Simulation summary

ordered CdS₀.₄Se₀.₆ [#5], (100) facet, 9.5 Å slab | DFT-HSE06 | calculated band gap: 1.84 eV
Hg1 Po1 Se2 [#12], nanosheet, 3-layer slab | rVV10 | mean electron mass: 0.31 m_e